First-principles data

r2SCAN+D3(BJ) run on trigonal Te, Se_Te, 1 in 27 (remark: doubtful: it includes the strain energy of another functional's geometry) finished: substitution energy = 0.05 eV
DFT (PBEsol) run on PbCdSSe [R3m], In substituting for Pb, 1 in 7 (remark: doubtful) finished: substitution energy = 0.57 eV
DFT (r2SCAN) run on LiMg3Ag4 [Im-3m], Al substituting for Li, 1 in 4 (remark: doubtful: it includes the strain energy of another functional's geometry) finished: substitution energy = 0.04 eV
PET-MAD-S 1.6 (machine-learned potential) run on Hg1 Mg6 Sn1 [P4/mmm], As_Sn, 1 in 4 finished: substitution energy = -0.18 eV
DFT (r2SCAN) run on N2 Nb1 Zr1 [P-6m2], S_N, 1 in 18 finished: substitution energy = 2.65 eV
DFT (PBEsol) run on rock-salt LiF, Cd_Li, 1 in 16 finished: substitution energy = 6.08 eV
SevenNet-0 (machine-learned potential) run on Al1 Nb1 O4 [Cmmm], N_O (next to 1 Al and 2 Nb), 1 in 16 finished: substitution energy = 4.44 eV
RPBE run on Mg1 Ni1 [Pm-3m], Au_Ni, 1 in 16 (remark: doubtful: it includes the strain energy of another functional's geometry) finished: substitution energy = -0.78 eV